Calculated properties

HISS gives a Ga vacancy near the interface of pseudomorphic Al0.25Ga0.75N on GaN(0001) (1.6 Å into the Al0.25Ga0.75N from interface 1, the Ga face, (0001), of GaN against Al0.25Ga0.75N, at a site bonded to 4 N) (remark: one site in one model; shallow levels aren't counted; the defect moves or rebonds away from this site; a broken-symmetry spin state) a stable charge with the Fermi level at the VBM of GaN of 4 e and a stable charge with the Fermi level at the CBM of GaN of -3 e.
r2SCAN+rVV10 + harmonic transition-state theory on rescaled r2SCAN geometries and vibrations gives Arᵢ diffusion in orthorhombic rhodium monosilicide in Pnma (stable site: Ar in place of Si, Si pushed out, slowest path, the [100] direction) (remark: not checked against measurements; the small cell strains the interstitial, raising its energy; the small cell strains the saddle, raising its energy; one saddle of the network is mostly a move of host atoms, with an assumed prefactor; a lower path may have been missed; most of the impurity would be trapped at vacancies, so a measured diffusivity would be lower) a log10 of the diffusivity in m²/s (100 °C) of -30.2, a log10 of the diffusivity in m²/s (400 °C) of -19.5, a log10 of the diffusivity in m²/s (800 °C) of -14.6, an activation energy of diffusion (Arrhenius slope at 400 °C) of 1.77 eV and a log10 of the diffusion prefactor D0 in m²/s (400 °C) of -6.2.
rev-vdW-DF2 predicts that the band of the rock of NH2 bonded to Hf and Si (mixed with the twist of NH2 bonded to Hf and Si; one mode per cell) at the reacting site before the step N-HfCl3* + N2H4 → N-HfCl2(NHNH2)* + HCl (earlier: HfCl4 binds at N-H and loses Cl as HCl) on NH₂/NH-terminated β-Si₃N₄(0001) (6.0 NH₂ nm⁻², 6.0 NH nm⁻²) (cell covering 1.5 square nanometres) (remark: not checked against measurements; less sure, as it couples to atoms that were held) has an infrared intensity (per cell, field normal to the surface) of 1.0 km/mol.
PBEsol on HSE06 geometries gives a substitutional Li impurity at the Al site complexed with a H interstitial (Li_Al–Hᵢ) in aluminium nitride (charge 0, spin 1/2, about Cs symmetry, nucleus: H with 1 N at 1.01 Å and 1 Li at 1.83 Å, part of the defect, 2.77 Å from the atom with the most spin) an isotropic ¹H hyperfine coupling a of 0.07 MHz, an axial ¹H hyperfine coupling b (A∥ = a + 2b) of 2.33 MHz and a net spin on the atom (in its Voronoi cell) of 0.004 electrons.
PBEsol ΔSCF on r2SCAN geometries gives Cd on Ga's site next to Te on P's site in zinc-blende GaP in F-43m (charge 0, atom: Te with 3 Ga at 2.60 Å and 1 Cd at 2.78 Å, part of the defect) (remark: such values missed their lab check, which had only other elements; one k-point can split like atoms by about 0.3 eV) a core-level Te 3d binding-energy shift (relative to Te on P's site at charge +1) of -0.54 eV.
HSE06 on r2SCAN geometries gives a Ga atom (bonded to 4 O at 1.79 to 1.87 Å) in amorphous Ga-Zn-O with Ga:Zn = 1:1 (defect-free quenched configuration #5) (remark: such values missed their lab check; a learned potential made the glass) a quadrupole coupling C_Q of ⁷¹Ga of -20.5 MHz.
optB88-vdW//rev-vdW-DF2 gives OOH adsorbed on Ir(111) precovered with 2.9 CH2CHCH2 per nm² (1.03 nm² cell) (remark: the same calculation in rev-vdW-DF2 missed its lab check on clean surfaces; an adsorbed state may be short-lived) a formation energy (against H2O(g) and H2(g)) of 3.08 eV.
r2SCAN ΔSCF on r2SCAN+rVV10 geometries gives an In atom (in C2H6In; bonded to 2 C, and to 2 O of the surface) of the adsorbed product of the step InMe3 → InMe2* + Me* on bare wurtzite ZnO(10-10) (coverage 0.75 per nm²) (remark: its lab check passed, but had no case like this; its calibration, in a metal, may not carry over; the product may have lower forms) a core-level In 3d5/2 binding energy (from the vacuum level of the adsorbate-free surface, calibrated to one measured line) of 449.97 eV.
RPBE//rev-vdW-DF2 predicts that the reaction SiCl4* → SiCl3* + Cl* on Co/Si-terminated CoSi(100) precovered with 13.7 Si per nm² (1.17 nm² cell) (remark: the saddle is mainly another motion than the bond's breaking; the reactant is unbound in this method, so this means little) has an activation barrier from the adsorbed reactant of 0.92 eV.
rev-vdW-DF2//r2SCAN+rVV10 predicts that the reaction TiCl3* → TiCl2* + Cl* (further dissociation; following TiCl4 → TiCl3* + Cl*; the grafted Ti is bonded to two Ge of the surface) on bare Ge(100)-p(2×2), buckled-dimer reconstruction (cell cross-section 1.28 nm² parallel to the surface) (remark: not checked against measurements; a state may be no true minimum) has a reaction energy of 1.31 eV.
RPBE//rev-vdW-DF2 gives CHC(O)O* dissociation to CC(O)O* + H* at the (100) surface of rhodium an activation barrier from the adsorbed reactant of 0.67 eV.
RPBE predicts that Sn_5 cluster on Ru(0001) fully covered with H occupying the fcc hollow sites (before reaction with the surface) (remark: the same calculation in r2SCAN+rVV10 missed its lab check) has an energy of the heaped or upright form less the flat-lying form of 1.09 eV.
HSE06 gives O interstitial close to the Si(001)/Si₄O₅N₂ interface (0.5 Å into the amorphous Si4O5N2 from interface 1, bonded to 2 Si at charge 0, Fermi level at the VBM of Si, against O2 molecules) (remark: one site in one model; the defect moves or rebonds away from this site; not checked against measurements) a formation energy (charge 0) of -4.55 eV.
rev-vdW-DF2 gives the reaction Hf(CH3O)(MeCp)2(CH3)(NH3)* → Hf(CH3O)(MeCp)2(NH3)* + CH3* on Hf/N-terminated HfN(100) (remark: this method puts whole depositions too far uphill) a reaction energy (each species adsorbed separately) of 0.29 eV.
r2SCAN with HSE06 band edges gives a substitutional Nb impurity at the In site (Nb_In) in cubic ordered In₀.₂₅Al₀.₇₅P in P4̄3m (chemically ordered alloy) a highest stable charge of 2 e and a lowest stable charge of 0.00 e.
r²SCAN gives a Zn atom (bonded to 4 O; 3.47 Å from the defect) at an O vacancy with one H 4.2 Å away (charge -1; as H on metal; the missing O was bonded to 1 In and 3 Zn; the metals nearest to the vacant site are Ga at 1.5 Å, In at 1.8 Å, Zn at 2.5 Å, Zn at 2.6 Å and Zn at 3.3 Å) in amorphous oxide with a metal composition of In:Ga:Zn = 1:1:4 (remark: not checked against measurements; a learned potential made the glass; metals trap two of the electrons, and in HSE06 such forms are almost never as stable as charge +1; without the cell's charged background, about 0.2 eV higher per unit of positive charge; with the core hole its sign may differ) an initial-state Zn 1s binding-energy shift (relative to its element's mean in the defect-free film) of 0.02 eV and an initial-state Zn 1s binding-energy shift (relative to the same atom without the defect) of 0.05 eV.
transition-state theory on PBEsol gives Sb/Ti(0001) (single adatom, B step, triangular microfacet) (remark: the same calculation in r2SCAN+rVV10 missed its lab check on barriers) a rate per path of hopping along the step's foot (25 °C) of 1.2e+09 s⁻¹, a rate per path of hopping along the step's foot (100 °C) of 5.6e+09 s⁻¹, a rate per path of hopping along the step's foot (250 °C) of 3.2e+10 s⁻¹ and a rate per path of hopping along the step's foot (400 °C) of 8.3e+10 s⁻¹.
RPBE//r2SCAN+rVV10 gives the etch step (*Si)3SiH + Br(g) → (*Si)3Si• + HBr(g) (Br• taking H) on Si(111), with one H on each top Si atom (1.15 nm² cell) (remark: r2SCAN+rVV10 missed its lab check on barriers; a barrierless path may exist; semilocal DFT tends to lower or remove radicals' barriers; the saddle may be that of another motion) an activation barrier (from the start of the path) of 0.01 eV.
r2SCAN+rVV10 gives the band of the O-H stretch of OH bonded to Si (one mode per cell) at the reacting site after the step O-H* + RuCpEt(CO)2 → O-Ru(C5H5)(CO)2* + C2H6 on α-cristobalite SiO2(101) with 4.9 single silanols per nm² (1.6 nm² cell) (remark: not checked against measurements; the product may have lower forms) an infrared intensity (per cell, field normal to the surface) of 6.0 km/mol.
ωB97M-V/SMD//B3LYP-D4 gives the Si–N bond-breaking reaction in the etching of SiCN by aqueous OH⁻ with N(CH₃)₄⁺, modeled by the Si(CH₂SiH₃)(OH)₂-NHSiH₃ cluster (with 3 extra water molecules treated explicitly, 1 mol L⁻¹ preassembled etchant, via an associative pathway) (remark: this method missed its lab check) an electronic energy of the reactant complex relative to the separated reactants of -82.9 kJ/mol, an electronic energy of the first transition state relative to the separated reactants (Si-O forms) of -31.8 kJ/mol, an electronic energy of the first intermediate relative to the separated reactants (adduct) of -64.1 kJ/mol, an electronic energy of the second transition state relative to the separated reactants (H transfer) of -23.1 kJ/mol, an electronic energy of the second intermediate relative to the separated reactants (adduct) of -35.0 kJ/mol and an electronic energy of the third transition state relative to the separated reactants (Si-N breaks) of -31.9 kJ/mol.
r2SCAN-D4/SMD//B3LYP-D4 predicts that the Si(CH₂CH₂CF₃)(OH)₂-OSiH₃ + HF + H₃O⁺ Si-O bond-cleavage step in water, on a cluster model of a low-κ film or silane monolayer (with 3 extra water molecules treated explicitly, 1 mol L⁻¹ preassembled etchant, via an associative pathway) (remark: this method missed its lab check; the change with temperature is unreliable) has a log10 of the Eyring rate per bond in s⁻¹ (80 °C, 1 mol/L of preassociated etchant) of 1.0.
binary-encounter-Bethe (BEB) theory on G0W0 levels//ωB97X-D3(BJ) predicts that gaseous YOBr (name: bromooxoyttrium) (remark: not checked against measurements) has an electron-impact ionization rate coefficient (Maxwellian electrons, kT = 2 eV) of 6.2e-16 m³/s, an electron-impact ionization rate coefficient (Maxwellian electrons, kT = 3 eV) of 4.4e-15 m³/s, an electron-impact ionization rate coefficient (Maxwellian electrons, kT = 5 eV) of 2.3e-14 m³/s and an electron-impact ionization rate coefficient (Maxwellian electrons, kT = 10 eV) of 1e-13 m³/s.
HSE06 on r2SCAN geometries predicts that an O atom (of a hydroxyl; neighbours Ga at 1.87 Å (which has 4 O), In at 2.26 Å (5 O), In at 2.45 Å (5 O); H at 1.032 Å; 1.03 Å from the defect) at interstitial H (charge -1; as a hydroxyl; nearest metals Ga at 2.3 Å, Ga at 2.4 Å, In at 2.7 Å, In at 2.8 Å and In at 3.0 Å) in amorphous oxide with a metal composition of In:Ga:Zn = 2:3:1 (remark: such values missed their lab check; a learned potential made the glass; metals trap two of the electrons, and in HSE06 such forms are almost never as stable as charge +1; includes a lasting rearrangement of the glass) has a quadrupole coupling C_Q of ¹⁷O of 3.88 MHz and a field-gradient asymmetry η of 0.59.
r2SCAN+rVV10 predicts that the etch step *Ta + *OH + HF(g) + HF(g) → *Ta-F + HF(g) + H2O(g) (HF turning OH into H2O, with a second HF as the proton's relay) on amorphous Ta₂O₅ surface bearing 4.7 OH per square nanometer (at a site with one Ta that starts bonded to O at 1.88, O at 1.89, O at 1.90, O at 1.91 and O at 2.05 Å, 1.27 nm² cell) (remark: one patch of a glass that a learned potential made; the surface is metastable, as it has a lower form) has a highest occupied level of the slab (before the step, relative to vacuum) of -6.64 eV, a lowest unoccupied level of the slab (before the step, relative to vacuum) of -2.91 eV and a change in the cell's outward dipole (at the transition state, from the surface before the step) of -0.09 e Å.